## low-density amorphous InGaZnO4 (5.53 g/cm³), O atom (bonded to 3 In and 1 Zn at 1.96 to 2.30 Å), undefected host, quenched structure no. 1
r2SCAN meta-GGA results
remark: such values missed their lab check; a learned potential made the glass
¹⁷O quadrupole coupling C_Q (eQV_zz/h): 3.17 MHz
quadrupolar asymmetry parameter ηQ: 0.34